Calculated properties

formula, case, functional, remark, ⟨d_NN⟩ around N [Å], displacement of the N atom from its ideal lattice site [Å], average first-shell distance around the replaced atom in the undoped lattice [Å]
2H-phase MoS₂ (P63/mmc) with 1.56% N-for-S substitution (dopant concentration 5.8×10²⁰ cm⁻³), "bulk layered crystal, periodic neutral dopants, undoped r2SCAN+rVV10 lattice, site symmetry 3m", r²SCAN+rVV10, not checked against measurements, 2.009, 0.58, 2.405